Calculated properties

crystal; space group; case; method; remark; result
reactant complex of the gas-phase abstraction Co(tmeda)Cl2 + NH2 → Co(CH3N(CH2)CH2CH2N(CH3)CH3)Cl2 + NH3; -; "triplet; tmeda: tetramethylethylenediamine"; ωB97X-D3(BJ); spin-contaminated; "entropy at 298 K and 1 bar relative to the separated reactants -170.5 J/(mol K); Co-N distance (additional bond between the two reactants) 1.92 Å; Co-N Mayer bond order (additional bond between the two reactants) 0.83; total Hirshfeld charge on the first reactant's atoms 0.05 e; net spin population on the first reactant's atoms 2.42"
Ru; P6₃/mmc, hexagonal; free-standing (11-20) slab, 0.68 nm thick,, 5 atomic layers, with 5 F atoms/nm² adsorbed in an ordered layer on the top face, 300 K, current along [1-100]; RPBE on rescaled r2SCAN geometries; "not checked against measurements; functionals differ widely on its moments"; "ballistic conductance per width 5.89 G₀/nm; ballistic conductance per cross-sectional area 0.667 ×10¹⁵ S/m²; ratio to the bulk's ballistic conductance per area 0.482; ratio to the bulk's conductivity (at the same constant relaxation time) 0.159; share of the ballistic conductance in the majority spin channel 51 %; ratio to the clean film's ballistic conductance (along the same crystal direction) 0.747"
a shorted capacitor of polar (Pca21) ZrO2 (001) between Mo(110) electrodes; -; 8 cation planes thick, bcc Mo strained to fit the film, abrupt single-domain model, polarization counted from cubic fluorite, with 1 O added for each outermost cation at its top interface, polarized away from the top interface; r2SCAN+rVV10; not checked against measurements; out-of-plane polarization in the film's middle as a share of the bulk's 93 %
reaction Rh(C2H4)2(acac)* → Rh(C2H4)2* + acac* on Rh(211) precovered with 7.9 O per nm²; -; 1.78 nm² cell, acac: acetylacetonate; harmonic transition-state theory on r2SCAN+rVV10//rev-vdW-DF2; "the same calculation in rev-vdW-DF2 missed its lab check on clean surfaces' barriers; the surface itself rearranges; the barrier may be too high, as the path starts above the reactants' lowest state; the saddle has no imaginary mode on a rigid slab; the layer rearranges into a higher form than its reference, and a lower one may exist; DFT didn't follow the whole path; the slab's lower magnetic state isn't used; may be too fast, as any rise to the separated fragments isn't counted"; "log10 of the forward rate constant in s⁻¹ (200 °C) -1.2; log10 of the forward rate constant in s⁻¹ (300 °C) 1.3; log10 of the forward rate constant in s⁻¹ (400 °C) 3.0"
α-SiO₂ (quartz) (10-10) with 7.6 vicinal Si–OH per nm²; -; "etch step (*O)Si(OH)3 + H2O(g) + H2O(g) → *OH + H2O(g) + Si(OH)4(g) (H2O breaking the last Si-O back bond, with a second H2O as the proton's relay; once the site has reacted with 2 H2O), 1.31 nm² cell"; RPBE//r2SCAN+rVV10; "not checked against measurements; a better way to the gas may need less; other bonds change too"; desorption energy of both gaseous products 0.40 eV
solid-state CdBr₂; -; layered structure, space group R-3m, 1 formula unit per primitive cell; PBE0-D4//rev-vdW-DF2; "the same calculation in rev-vdW-DF2 missed its lab check on differences between like compounds; melting and decomposition are ignored; the volume may be wrong, to judge by measurements"; "log10 of the vapor pressure in Pa (25 °C) -15.6; log10 of the vapor pressure in Pa (350 °C) -0.4; log10 of the vapor pressure in Pa (400 °C) 0.6; log10 of the vapor pressure in Pa (450 °C) 1.4; sublimation temperature at a vapor pressure of 1 Torr 767 K"
amorphous phase of InGaZnO₄ (3 K/ps quench); -; "O atom (bonded to 2 In and 1 Zn; 3.79 Å from the defect) at an O vacancy (charge +2; the missing O was bonded to 1 Ga and 2 Zn; nearest metals Zn at 2.1 Å, Ga at 2.1 Å, Zn at 2.9 Å, In at 2.9 Å and Ga at 3.1 Å)"; HSE06 on r2SCAN geometries; "such values missed their lab check; a learned potential made the glass; includes a lasting rearrangement of the glass"; quadrupole coupling C_Q of ¹⁷O 4.74 MHz
Mo; Im-3m, cubic; free-standing (111) slab, 1.18 nm thick,, 13 atomic layers, with 5.8 F atoms/nm² adsorbed in an ordered layer on the top face, 300 K, current along [1-21]; RPBE on rescaled r2SCAN geometries; not checked against measurements; "ballistic conductance per width (Fermi level shifted by -0.2 eV) 6.76 G₀/nm; ballistic conductance per width (Fermi level shifted by -0.1 eV) 7.12 G₀/nm; ballistic conductance per width (Fermi level shifted by +0.1 eV) 6.90 G₀/nm; ballistic conductance per width (Fermi level shifted by +0.2 eV) 5.08 G₀/nm"
substitutional Nb on the Ti site in amorphous Ti₃₅Al₁₅N₅₀; -; mean over sites; PBEsol on r2SCAN geometries; "not checked against measurements; a learned potential made the glass"; substitution energy (against bulk Nb and bulk Ti) 1.18 eV
wurtzite BeO; P6₃mc, hexagonal; (B(Be) + B(Be)) complex, charge -2, C1 symmetry, local vibrational mode: the highest of 2, shared by the defect's B and B; DFT-r2SCAN; its lab check passed, but had no case like this; "isotope shift of the harmonic wavenumber (¹⁰B in place of ¹¹B at both of the defect's B) 61.4 cm-1; isotope shift of the harmonic wavenumber (¹⁸O in place of ¹⁶O at an O 1.39 Å from the defect's B) -5.2 cm-1"
hydroxylated m-HfO₂(001) slab with 7.6 bridge-bonded OH per nm² of surface; -; "N atom (bonded to 2 H and N, and to Hf of the surface; donating an H bond to O) of intact adsorbed N2H4, coverage 0.95 per nm²"; r2SCAN on r2SCAN+rVV10 geometries; -; "Bader charge of N (ground state) -0.86 e; Bader charge of N (with the core hole, counting its charge) -0.93 e; adsorbate's gain of Bader electrons with the core hole (which overstates the charge transfer) 0.23"
Ti adatom on Zn(0001); -; -; RPBE; "the same calculation in r2SCAN+rVV10 missed its lab check on metal adatoms; functionals disagree on its spin"; adsorption energy from the free atom (negative if bound) -2.552 eV
amorphous In-Ga oxide (In:Ga = 2:1); -; In atom (bonded to 6 O at 2.09 to 2.28 Å), defect-free, quenched sample 6; LAK on r2SCAN geometries; "such values missed their lab check, which had only other elements; a learned potential made the glass"; quadrupole coupling C_Q of ¹¹⁵In -95 MHz
clean In₀.₅Ga₀.₅As(110); -; "C atom (bonded to O and 2 C; one of 2 alike) of intact adsorbed acetylacetone (enol), coverage 0.69 per nm²"; r2SCAN+rVV10; the alloy is an ordered stand-in; "bond length C-O 1.32 Å; shortest bond length C-C 1.38 Å; longest bond length C-C 1.48 Å; height above the adsorbate-free surface's top heavy atom 2.5 Å"
ordered GeSe₀.₇₅S₀.₂₅; P-1, triclinic; Coᵢ center, an ordered alloy; DD-RSH-CAM; "a lower state may be missing; a less sure level; may be too deep; less sure for a partly filled d or f shell; a charge may not be stable; this method missed its lab check"; "transition level above valence band (+1/0) 1.13 eV; transition level below conduction band (+1/0) 0.28 eV"
MoP; P-6m2, hexagonal; Pt(P) center; DFT-r2SCAN; -; "Bader charge of Pt -0.89 e; magnetic moment of Pt 0 μB; relaxation volume 6.9 Å³; shortest Pt-Mo distance 2.57 Å; shortest Pt-P distance 3.08 Å"
amorphous In-Ga-Zn oxide (In:Ga:Zn = 3:1:2); -; "O atom (bonded to 1 In, 1 Ga and 2 Zn; 3.05 Å from the defect) at interstitial H (charge -1; as H on metal; nearest metals Ga at 1.7 Å, In at 1.9 Å, In at 2.3 Å, Zn at 3.2 Å and Ga at 3.5 Å)"; DFT-r2SCAN; "not checked against measurements; a learned potential made the glass; usually not the lowest form at this charge; without the cell's charged background, about 0.2 eV higher per unit of positive charge; with the core hole its sign may differ"; "initial-state O 1s binding-energy shift (relative to its element's mean in the defect-free film) 0.47 eV; initial-state O 1s binding-energy shift (relative to the same atom without the defect) 0.08 eV"
NH₃-assisted Si(NHSiH₃)(NH₂)₂-NH₂ + H2O reaction (aqueous Si–N cleavage, silicon nitride cluster model); -; 3 further explicit waters, etchant at 1 mol/L, associative path; ωB97M-V/C-PCM//B3LYP-D4; "this method missed its lab check; ωB97M-V's Si-N barriers are far below those from measured etch rates"; "Gibbs energy barrier at 25 °C (largest rise from the reactants or any minimum reached first) 78.6 kJ/mol; log10 of the Eyring rate per bond in s⁻¹ (25 °C, 1 mol/L of etchant) -1.0"
non-crystalline In–Ga–Zn oxide with [In]:[Ga]:[Zn] = 1:2:1; -; In atom (bonded to 5 O at 2.05 to 2.28 Å), defect-free, quenched sample 5; r2SCAN with semicore states; "such values missed their lab check, which had only other elements; a learned potential made the glass"; quadrupole coupling C_Q of ¹¹⁵In 109 MHz
C on O's site with added H near the interface of amorphous Al2O3 on amorphous InGaZnO4; -; 3.5 Å into the amorphous InGaZnO4 from interface 2; DFT-HSE06; "one site in one model; includes a wider rearrangement of the stack; an unsure charge correction; the passivant doesn't stay bonded at the defect; not checked against measurements"; "binding energy (positive if bound) relative to a free H atom (Fermi level at the VBM of amorphous InGaZnO4) 4.87 eV; binding energy (positive if bound) relative to a free H atom (Fermi level at mid-gap of amorphous InGaZnO4) 3.56 eV; binding energy (positive if bound) relative to a free H atom (Fermi level at the CBM of amorphous InGaZnO4) 2.73 eV"
a Si dangling bond (backed by three O) near the interface of SiO2 on Si(001) (model 3); -; 3.6 Å into the amorphous SiO2 from interface 2, total charge 0, reaction: Si-H + H2O → Si-OH + H2; DFT-r2SCAN; "one path at one site in one model; not checked against measurements"; "forward barrier 1.51 eV; reverse barrier 2.20 eV; reaction energy (final less initial state) -0.68 eV"
HfSi₂; Cmcm, orthorhombic; free-standing (001) slab, 0.55 nm thick,, 3 atomic layers, 300 K, current along [1-10]; RPBE on rescaled r2SCAN geometries; not checked against measurements; "ballistic conductance per width 4.07 G₀/nm; ballistic conductance per cross-sectional area 0.572 ×10¹⁵ S/m²; ratio to the bulk's ballistic conductance per area 2.29; ratio to the bulk's conductivity (at the same constant relaxation time) 2.93"
diffusion of the interstitial B along the coincidence interface of Al-terminated θ-CuAl2(001) with O-terminated α-quartz SiO2(0001); -; matched at 3:5 surface cells, rotated by 15°, SiO2 strained by 3.5% and -0.4%; DFT-PBEsol; "the same calculation in r2SCAN missed its lab check; an idealized interface; some host atoms leave their sites in the lowest form"; segregation energy from the same defect in bulk CuAl2 (negative if bound) -0.74 eV
bare zinc-blende ZnS(110); -; "O atom (bonded to S and Zn of the surface; O-surface S 1.51 Å, O-surface Zn 1.96 Å; one of 2 alike) of reacted O3 (split into 3 × O (on S and Zn)), coverage 0.82 per nm²"; r2SCAN ΔSCF on r2SCAN+rVV10 geometries; "not checked against measurements; other products may be lower"; "core-level O 1s binding-energy shift (relative to O bonded to O in gaseous O3) -5.18 eV; initial-state part of the O 1s shift (relative to O bonded to O in gaseous O3) -2.86 eV; final-state (screening) part of the O 1s shift (relative to O bonded to O in gaseous O3) -2.32 eV"